Simulation summary

r²SCAN run on SrPdAgGa2 (I-4m2) finished: unsigned quadrupole coupling constant (QCC) of Ga = 5.28 MHz, highest Ga NQR frequency = 2.75 MHz